one Co atom on free-standing monolayer 1H-MoTe2 with O in place of one Te of the upper face, where it lands from above by r²SCAN+rVV10 (remark: this method missed its lab check) => height above the sheet's mid-plane 0.60 Å
single Cs atom on freestanding 1H-WSe2 monolayer with one Se vacancy in the top Se layer, landing site when arriving from above by r²SCAN+rVV10 (remark: this method missed its lab check) => height above the sheet's mid-plane 3.74 Å
one Rh atom on free-standing monolayer h-BN with a 21.8° tilt boundary of pentagons and heptagons, with B-B bonds, at the transition state for passing through by r²SCAN+rVV10 => height above the sheet's mid-plane 0.34 Å, Bader charge of Rh -0.14 e, Hirshfeld moment of Rh 0.59 μB, net spin moment 1 μB, shortest Rh-N distance 1.91 Å, shortest Rh-B distance 1.95 Å
Cr adatom on free-standing O-doped 1H-MoS2 monolayer (one upper-face S replaced by O), at the lowest-energy site by r²SCAN+rVV10 => height above the sheet's mid-plane 2.32 Å, Bader charge of Cr 1.09 e, Hirshfeld moment of Cr 3.80 μB, net spin moment 4 μB, shortest Cr-O distance 1.83 Å, shortest Cr-S distance 2.45 Å
single Pt atom on Se-deficient freestanding monolayer InSe, one Se atom removed from the top surface, adsorption minimum, atom coming from beneath the sheet by r²SCAN+rVV10 (remark: this method missed its lab check) => height above the sheet's mid-plane -2.62 Å
one Bi atom on free-standing monolayer 1T-HfSe2 with one Se vacancy in the upper face, at the transition state for passing through by r²SCAN+rVV10 => height above the sheet's mid-plane -0.85 Å, Bader charge of Bi -0.29 e, shortest Bi-Se distance 2.76 Å, shortest Bi-Hf distance 2.81 Å, deformation energy of the sheet 4.52 eV
one Mn atom on free-standing monolayer 1H-WS2 with one S vacancy in the upper face, where it lands from above by r²SCAN+rVV10 (remark: this method missed its lab check) => height above the sheet's mid-plane 1.91 Å
one K atom on free-standing monolayer 1H-WSe2 with one W vacancy, where it lands from above by r²SCAN+rVV10 (remark: this method missed its lab check) => height above the sheet's mid-plane 4.07 Å
single Fe atom on S-deficient freestanding monolayer 1H-MoS2, two neighbouring S atoms removed from the top surface, landing site when arriving from above by r²SCAN+rVV10 (remark: this method missed its lab check) => height above the sheet's mid-plane 1.82 Å
isolated Mn atom on substrate-free single-layer h-BN with a 21.8° misorientation tilt boundary of pentagons and heptagons having homonuclear B-B bonds, adsorption minimum, atom coming from beneath the sheet by r²SCAN+rVV10 (remark: this method missed its lab check) => height above the sheet's mid-plane -1.88 Å
single Ta atom on freestanding 1H-MoS2 monolayer with one S vacancy in the top S layer, at the highest point of the minimum-energy path through the sheet by r²SCAN+rVV10 => height above the sheet's mid-plane -1.43 Å, Bader charge of Ta 1.38 e, Hirshfeld moment of Ta 0.04 μB, net spin moment 1 μB, shortest Ta-S distance 2.29 Å, shortest Ta-Mo distance 2.49 Å
Ni adatom on free-standing O-doped 1H-MoTe2 monolayer (one upper-face Te replaced by O), adsorption minimum, atom coming from beneath the sheet by r²SCAN+rVV10 (remark: this method missed its lab check) => height above the sheet's mid-plane -0.81 Å
single Ir atom on suspended h-BN monolayer containing one Stone-Wales (5-7-7-5) defect, at the lowest-energy site by r²SCAN+rVV10 (remark: the atom heals the defect) => height above the sheet's mid-plane 2.04 Å, Bader charge of Ir -0.05 e, Hirshfeld moment of Ir 0.98 μB, net spin moment 1 μB, shortest Ir-N distance 2.03 Å
Li single atom on defective free-standing 1H-WSe2 monolayer with a four-atom vacancy (1 W + 3 neighbouring Se) cut from the upper side, at the highest point of the minimum-energy path through the sheet by r²SCAN+rVV10 => height above the sheet's mid-plane -0.79 Å, Bader charge of Li 0.86 e, Hirshfeld moment of Li 0.02 μB, net spin moment 1 μB, shortest Li-Se distance 2.39 Å, shortest Li-W distance 3.01 Å
free-standing monolayer 1T-PtSe2 with one Pt vacancy and one adsorbed Y atom, landing site when arriving from above by r²SCAN+rVV10 (remark: this method missed its lab check; the atom pulls one of the sheet's from its place) => height above the sheet's mid-plane 0.31 Å
one Pt atom on free-standing monolayer 1T-PtSe2 with one Pt vacancy, adsorption minimum, atom coming from beneath the sheet by r²SCAN+rVV10 (remark: this method missed its lab check) => height above the sheet's mid-plane -1.43 Å
single Ni atom on freestanding 1H-TaS2 monolayer with one S vacancy in the top S layer, at the highest point of the minimum-energy path through the sheet by rev-vdW-DF2 => height above the sheet's mid-plane -0.21 Å, Bader charge of Ni 0.03 e, Hirshfeld moment of Ni 0.00 μB, net spin moment 0 μB, shortest Ni-S distance 2.17 Å, shortest Ni-Ta distance 2.34 Å
Zn single atom on suspended monolayer h-BN with a single V_N defect, adsorption minimum, atom coming from beneath the sheet by r²SCAN+rVV10 (remark: this method missed its lab check) => height above the sheet's mid-plane -2.44 Å
Y single atom on suspended monolayer h-BN with a single V_N defect, at the highest point of the minimum-energy path through the sheet by r²SCAN+rVV10 (remark: a lower path may be missing) => height above the sheet's mid-plane -0.53 Å, Bader charge of Y 1.91 e, Hirshfeld moment of Y 0.00 μB, net spin moment 0 μB, shortest Y-N distance 2.24 Å, shortest Y-B distance 2.28 Å
Sr single atom on defective free-standing 1H-MoS2 monolayer with a four-atom vacancy (1 Mo + 3 neighbouring S) cut from the upper side, at the highest point of the minimum-energy path through the sheet by r²SCAN+rVV10 => height above the sheet's mid-plane -0.46 Å, Bader charge of Sr 1.38 e, Hirshfeld moment of Sr 0.00 μB, net spin moment 0 μB, shortest Sr-S distance 2.71 Å, shortest Sr-Mo distance 3.20 Å
one Na atom on free-standing monolayer 1H-WSe2 with one Se vacancy in the upper face, where it lands from above by r²SCAN+rVV10 (remark: this method missed its lab check) => height above the sheet's mid-plane 2.77 Å
single Pt atom on Se-deficient freestanding monolayer GaSe, one Se atom removed from the top surface, at the highest point of the minimum-energy path through the sheet by r²SCAN+rVV10 (remark: the path crosses beside the opening) => height above the sheet's mid-plane -1.40 Å, Bader charge of Pt -0.50 e, Hirshfeld moment of Pt 0.00 μB, net spin moment 0 μB, shortest Pt-Ga distance 2.39 Å, shortest Pt-Se distance 2.52 Å
one Ni atom on free-standing monolayer 1H-MoS2 with O in place of one S of the upper face, where it lands from below by r²SCAN+rVV10 (remark: this method missed its lab check) => height above the sheet's mid-plane -2.52 Å
one tantalum atom on an unsupported 1T-phase PtS2 monolayer with one sulfur vacancy on the upper side, landing site when arriving from above by r²SCAN+rVV10 (remark: this method missed its lab check) => height above the sheet's mid-plane 0.15 Å
single Sn atom on Se-deficient freestanding monolayer InSe, one Se atom removed from the top surface, landing site when arriving from above by r²SCAN+rVV10 (remark: this method missed its lab check) => height above the sheet's mid-plane 3.56 Å
one Pd atom on free-standing monolayer 1H-MoTe2 with O in place of one Te of the upper face, at the transition state for passing through by r²SCAN+rVV10 => height above the sheet's mid-plane 1.24 Å, Bader charge of Pd -0.11 e, Hirshfeld moment of Pd 0.00 μB, net spin moment 0 μB, shortest Pd-O distance 2.06 Å, shortest Pd-Mo distance 2.50 Å
one Ti atom on free-standing monolayer 1T-PtSe2 with one Se vacancy in the upper face, where it lands from below by r²SCAN+rVV10 (remark: this method missed its lab check) => height above the sheet's mid-plane -2.06 Å
W single atom on defective free-standing 1H-MoS2 monolayer with a four-atom vacancy (1 Mo + 3 neighbouring S) cut from the upper side, at the highest point of the minimum-energy path through the sheet by r²SCAN+rVV10 => height above the sheet's mid-plane -0.02 Å, Bader charge of W 1.00 e, Hirshfeld moment of W 0.00 μB, net spin moment 0 μB, shortest W-S distance 2.34 Å, shortest W-Mo distance 2.82 Å
free-standing monolayer 1T-PtSe2 with one Pt vacancy and one adsorbed Na atom, at the highest point of the minimum-energy path through the sheet by r²SCAN+rVV10 => height above the sheet's mid-plane -1.75 Å, Bader charge of Na 0.85 e, Hirshfeld moment of Na 0.01 μB, net spin moment 1 μB, shortest Na-Se distance 2.82 Å, shortest Na-Pt distance 2.90 Å
single Cr atom on freestanding 1H-TaS2 monolayer with one S vacancy in the top S layer, adsorption minimum, atom coming from beneath the sheet by rev-vdW-DF2 (remark: the same calculation in r2SCAN+rVV10 missed its lab check) => height above the sheet's mid-plane -2.10 Å
one Na atom on free-standing monolayer 1T-ZrS2 with one S vacancy in the upper face, where it lands from below by r²SCAN+rVV10 (remark: this method missed its lab check) => height above the sheet's mid-plane -3.16 Å
one tantalum atom on an unsupported 1T-phase PtSe2 monolayer with one selenium vacancy on the upper side, at the highest point of the minimum-energy path through the sheet by r²SCAN+rVV10 => height above the sheet's mid-plane -2.03 Å, Bader charge of Ta 1.41 e, Hirshfeld moment of Ta 0.91 μB, net spin moment 3 μB, shortest Ta-Se distance 2.38 Å, shortest Ta-Pt distance 2.84 Å